crystal  space group  case  theory  electronic density of states near the Fermi level (within about 0.4 eV) [states/eV per atom]
trigonal AuCa3Ga6Mg3Pd5  P31m  dopants far apart  r2SCAN+SOC  0.375
Y2Pd4Ga3Ge  P-4m2  -  DFT-HSE06  0.390
tetragonal Au2Ge2La  I4/mmm  zinc substitutional on gold, substitution level 1/10  DFT-HSE06  0.205
FeAl3Si2  Pbcn  Sb substituting for Si, 1 in 8  DFT-HSE06  0.180
hexagonal Al3Ir  P63/mmc  molybdenum substitutional on iridium, doped with 25% molybdenum  TM  0.272
S2Se2SnZr  -  aluminum substitutional on tin in a sheet, with 25% aluminum and -0.5% equibiaxial strain in the sheet plane  DFT-r2SCAN  0.315
Ge7Si3C4  Cm  neutral Ge vacancy (site 3 of 7), 42-atom cell  DFT (LDA)  0.221
trigonal In2Mg6Rh  P31m  neutral indium vacancy, 54 atoms per supercell  DFT-HSE06  0.322